First-principles data

With DFT (PBEsol), we obtain for a 2D form of BiSbSe3 an electron effective mass m* of 0.11 m_0.